Within HSE12, AlPbO3 (P-31m) (-0.5% uniaxial strain along [11-20]) is found to have a calculated bandgap of 1.84 eV. Within HSE06, Hf2InN (#194) (biaxially strained by +3% in the (11-20) plane) is found to have a calculated bandgap of 0.00 eV. CdCu2GeTeSe3 (#8) (constrained to the MgCu2GeTeSe3 lattice) was studied in HSE06, where its calculated bandgap equals 0.87 eV. InAl3N4 (#156) was studied in r²SCAN, where its calculated bandgap equals 1.83 eV. Sc4Cu3 (R-3m) was studied in HSE06, where its calculated bandgap equals 0.00 eV. Mg2PtSi2 (#127) was studied in r²SCAN, where its calculated bandgap equals 0.00 eV. Cd3S2Se (C2/c) was studied in HSE06, where its calculated bandgap equals 0.74 eV. Pt5InP (P4/mmm) was studied in vdW-DF3-opt1, where its calculated bandgap equals 0.00 eV.